1. gas-phase dissociation N2 → N + N, parent molecule: nitrogen: PBE0-D3(BJ)//ωB97X-D3(BJ) (remark: not checked against measurements) bond dissociation energy at 0 K 9.61 eV
2. amorphous InGaZnO4 cooled from the melt at 270 K/ps, O atom (bonded to 1 In and 3 Zn at 1.88 to 2.16 Å), pristine structure from quench run 4: r2SCAN with semicore states (remark: such values missed their lab check; a learned potential made the glass) quadrupole coupling C_Q of ¹⁷O 2.39 MHz
3. H-covered Si(110), reaction GeCl2(g) + H* → GeHCl2* (insertion in a surface bond) at a surface Si atom, 1.25 nm² cell: transition-state theory on ωB97M-V//r2SCAN+rVV10 with a CCSD(T) cluster correction (remark: not checked against measurements) log10 of the rate of crossing the barrier in s⁻¹ (from the gas at 1 Torr, per free site, 400 °C) -5.9, log10 of the rate of crossing the barrier in s⁻¹ (from the gas at 1 Torr, per free site, 600 °C) -4.1, log10 of the rate of crossing the barrier in s⁻¹ (from the gas at 1 Torr, per free site, 800 °C) -3.0, log10 of the rate of crossing the barrier in s⁻¹ (from the gas at 1 Torr, per free site, 1000 °C) -2.2, log10 of the rate constant of crossing the barrier in s⁻¹ (from the adsorbed state, 400 °C) 2.3, log10 of the rate constant of crossing the barrier in s⁻¹ (from the adsorbed state, 600 °C) 4.6
4. Al2O3 (R-3c, No. 167), corundum structure, uniaxial tension along [10-10], all other stress components relaxed: DFT-r2SCAN shortest Al-O distance (among the unstrained crystal's neighbours, at the highest stress) 1.81 Å, longest Al-O distance (among the unstrained crystal's neighbours, at the highest stress) 2.24 Å
5. Ru (P63/mmc), cleavage on the (10-11) plane, cut between atomic planes 1.71 Å apart: RPBE on rescaled r2SCAN geometries (remark: not checked against measurements) relaxed work of separation (both faces together, in the 1×1 cell) 5.39 J/m², rigid work of separation (both faces together, unrelaxed) 5.60 J/m², peak traction (in rigid separation, estimated at r2SCAN's peak opening) 40.3 GPa
6. aqueous conversion of [CoF(H2O)5]⁺ (octahedral, quartet) to [CoF(H2O)4]⁺ (trigonal bipyramidal, quartet), balanced with H2O(l): PBE0-D3(BJ)/SMD//B3LYP-D4 with no outer waters (remark: not checked against measurements) standard Gibbs energy change at 25 °C 12.0 kJ/mol
7. In2O3 (amorphous), O atom (bonded to 3 In at 2.02 to 2.06 Å), pristine structure from quench run 2: r2SCAN with semicore states (remark: such values missed their lab check; a learned potential made the glass) quadrupole coupling C_Q of ¹⁷O 5.47 MHz
8. gas-phase dissociative electron attachment e⁻ + IrMeCl3 → IrCl3 + CH3⁻: CCSD(T)//ωB97X-D3(BJ) (remark: not checked against measurements) thermochemical threshold energy at 0 K 2.21 eV
9. gaseous RhCp: PBE0-D3(BJ)//ωB97X-D3(BJ) (remark: the singlet is spin-contaminated, so the true gap may be twice this) energy of the singlet relative to the triplet 26.3 kJ/mol
10. N(CH3)2(ads) → CH3NCH2(ads) + H(ads) on the Ir(111) surface: rev-vdW-DF2 (remark: not checked against measurements) reaction energy (each species adsorbed separately) -0.54 eV
11. Cu in place of one Ta atom 3.7 Å below the N-terminated ε-TaN(10-11) surface: rev-vdW-DF2 height of Cu above the clean surface's top atoms -3.51 Å, displacement of Cu from the lattice site 0.26 Å, distance from Cu to the nearest N 2.12 Å, Bader charge of Cu 0.63 e, largest displacement of a host atom 0.29 Å
12. wurtzite GaN (P63mc), interstitial Ti, net spin 1 μB at charge +3 and 2 μB at charge +2: DFT-r2SCAN (remark: such energies were too low in their lab check) vertical photoionization energy (electron release from charge +2) 1.71 eV, vertical emission energy if radiative (hole capture at charge +2) 0.65 eV